Task: estimate the r2SCAN ΔSCF on r2SCAN+rVV10 geometries result for a C atom (in C3H8HfN; bonded to 2 H, N and C) of the adsorbed product of the step O-H* + (O)2Hf(NEtMe)2* → (O)3Hf(NEtMe)* + HNEtMe (earlier: Hf(NEtMe)4 binds at O-H and loses NEtMe as HNEtMe, then the grafted group loses NEtMe as HNEtMe to another O-H) on OH-terminated amorphous SiO<sub>2</sub> (4.1 OH nm⁻²) (coverage 0.69 per nm²) (remark: not checked against measurements; one small patch, and a learned potential made the glass; the surface is metastable, as it has a lower form; the product may have lower forms).
Answer: carbon 1s core-electron binding energy shift (ΔCEBE) from C bonded to 2 H, N and C in gaseous tetrakis(ethylmethylamino)hafnium 0.52 eV, initial-state part of the C 1s shift (relative to C bonded to 2 H, N and C in gaseous Hf(NEtMe)4) 0.94 eV and final-state (screening) part of the C 1s shift (relative to C bonded to 2 H, N and C in gaseous Hf(NEtMe)4) -0.42 eV

Task: estimate the r2SCAN ΔSCF on r2SCAN+rVV10 geometries result for a C atom (in C4F5; bonded to F and 2 C, and to Ru of the surface; one of 2 alike) of reacted hexafluorobutadiene (split into F (on Ru) and C4F5 (on O and Ru)) on Ru(0001), with a quarter layer of O in hcp hollows (2×2) (coverage 0.99 per nm²) (remark: not checked against measurements; other products may be lower).
Answer: core-level C 1s binding-energy shift (relative to C bonded to 2 C and F in gaseous C4F6, after adding the adsorbate-free surface's work function) -3.61 eV, initial-state part of the C 1s shift (relative to C bonded to 2 C and F in gaseous C4F6, after adding the adsorbate-free surface's work function) -0.15 eV and final-state (screening) part of the C 1s shift (relative to C bonded to 2 C and F in gaseous C4F6, after adding the adsorbate-free surface's work function) -3.46 eV

Q: What does PBEsol ΔSCF on r2SCAN+rVV10 geometries give for a C atom (in CH3; bonded to 3 H, and to Si of the surface) of reacted InMe3 (split into C2H6ClIn (with Cl from the slab, with no bond to the surface) and CH3 (on Si)) on Si(111) with a full monolayer of Cl, one bound to each top Si atom (coverage 0.87 per nm²) (remark: not checked against measurements; other products may be lower)?
A: The C 1s core-level shift relative to C bonded to 3 H and In in gas-phase InMe3 is -0.67 eV.

Task: estimate the r2SCAN ΔSCF on r2SCAN+rVV10 geometries result for a C atom (bonded to 3 H and O) of intact adsorbed SiMe3(OMe) on Ir(111), with a quarter layer of O in fcc hollows (2×2) (coverage 0.98 per nm²) (remark: not checked against measurements; a bond of the surface opens).
Answer: core-level C 1s binding-energy shift (relative to C bonded to 3 H and O in gaseous SiMe3(OMe), after adding the adsorbate-free surface's work function) -0.84 eV, initial-state part of the C 1s shift (relative to C bonded to 3 H and O in gaseous SiMe3(OMe), after adding the adsorbate-free surface's work function) 1.55 eV and final-state (screening) part of the C 1s shift (relative to C bonded to 3 H and O in gaseous SiMe3(OMe), after adding the adsorbate-free surface's work function) -2.39 eV

Task: estimate the r2SCAN ΔSCF on r2SCAN+rVV10 geometries result for a C atom (in C9H24HfN3; bonded to 3 H and N; C-N 1.48 Å; one of 2 alike) of the adsorbed product of the step Hf(NEtMe)4 → Hf(NEtMe)3* + NEtMe* on pristine monoclinic HfO<sub>2</sub>(-111) (coverage 0.76 per nm²) (remark: not checked against measurements; the product may have lower forms).
Answer: carbon 1s core-level shift (CLS) from the C site with 3 H and one N as nearest neighbours in an isolated Hf(NEtMe)4 molecule 0.00 eV, C 1s core-level shift in the initial-state approximation, referenced to C bonded to 3 H and one N in the free Hf(NEtMe)4 molecule 1.08 eV and screening contribution to the C 1s binding energy shift with respect to C bound to 3 H and N in gaseous TEMAH -1.08 eV

Task: estimate the PBEsol ΔSCF on r2SCAN+rVV10 geometries result for a C atom (bonded to 3 H and C; one of 3 alike) of intact adsorbed NEt3 on adsorbate-free Mo(110) (coverage 0.89 per nm²) (remark: not checked against measurements; the hole is probably overscreened in this small cell; a charge-transfer final state, so the main line may lie higher).
Answer: core-level C 1s binding-energy shift (relative to C bonded to 3 H and C in gaseous NEt3, after adding the adsorbate-free surface's work function) -0.02 eV

Q: What does r2SCAN ΔSCF on r2SCAN+rVV10 geometries give for a C atom (bonded to 2 H, N and C; one of 2 alike) of intact adsorbed HNEt2 on OH-terminated amorphous Al<sub>2</sub>O<sub>3</sub> (7.2 OH nm⁻²) (coverage 0.90 per nm²) (remark: not checked against measurements; one small patch, and a learned potential made the glass; the surface is metastable, as it has a lower form)?
A: The core-level C 1s binding-energy shift (relative to C bonded to 2 H, N and C in gaseous HNEt2) is 0.28 eV, the initial-state part of the C 1s shift (relative to C bonded to 2 H, N and C in gaseous HNEt2) is 1.20 eV and the final-state (screening) part of the C 1s shift (relative to C bonded to 2 H, N and C in gaseous HNEt2) is -0.92 eV.